formula & space group & case & theory & result \\
\hline
Hf$_3$ZrO$_8$(1$\bar{1}$1) surface & P1, triclinic & - & r²SCAN+rVV10 & surface energy 1.66 J m⁻² \\
LaCo2As2 & I4/mmm & - & DFT-r2SCAN & mass density 7.83 g/cm^3; energy relative to competing phases 59 meV atom⁻¹; E$_{coh}$ 4.58 eV atom⁻¹; N(E$_F$) 0.50 per eV per atom \\
HoScTe & P4/nmm, tetragonal & - & r²SCAN+rVV10 & atomic volume 24.6 Å³ per atom \\
La$_3$Ni$_4$Si$_4$ & Immm, orthorhombic & - & DFT-r2SCAN & bulk modulus B 109 GPa \\
Li$_2$ZrTeO$_6$ & R3, rhombohedral & element: O, face: (1 1 0) & DFT-r2SCAN & formation energy of a surface O vacancy 0.19 eV \\
yttrium hexacyanocobaltate(III) (YCo(CN)$_6$) & P6$_3$/mmc, hexagonal & Li in an interstitial position (Li$_\text{i}$) & DFT-r2SCAN & binding energy (BE) of one additional Li atom 0.20 eV; insertion voltage for a single Li atom 0.20 V; excess volume of the cell with one added Li atom over the pristine cell -1.0 Å3; net cell magnetic moment change ΔM for one added Li atom 1 μB \\
ZnIn$_2$GeN$_4$ & I$\bar{4}$2m, tetragonal & Cr-on-In substitution (Cr$_\text{In}$) & the study of a defect (r²SCAN, against HSE06's band edges) & formation energy of the defect with the Fermi level at mid-gap, under growth conditions that favour it 0.02 eV \\
Cu$_2$ZnSnTeSe$_3$ & Cm, monoclinic & - & DFT-HSE06 & theoretical smallest direct gap 0.53 eV; theoretical SOC-corrected band gap 0.44 eV \\